{"compound": "Ga DB backed by three N atoms near the interface of SiO2 with the polar faces of Al0.25Ga0.75N", "system": "0.6 Å into the Al0.25Ga0.75N from interface 1, the metal face, (0001), of Al0.25Ga0.75N against SiO2, total charge 0, reaction: among the atoms of Ga-H + HF, a step that breaks Ga-H and O-H and forms Al-F, Ga-O, Ga-O and H-H", "method": "HSE06", "remark": "one path at one site in one model; may include a change elsewhere in the stack; not checked against measurements", "energy of the initial state relative to the neutral passivated site alone and HF in the gas [eV]": -1.06, "energy of the final state relative to the neutral passivated site alone and HF in the gas [eV]": -0.46}